Mg2CdZn2O5 (R-3m), +1.5% uniaxial strain along [1-100] by DD-r²SCANH -> theoretical bandgap energy 3.95 eV
Y4TiAl5 (P4/mmm) by PBEsol (remark: without LO-TO splitting) -> maximum zone-center phonon frequency (no LO-TO splitting) 300 1/cm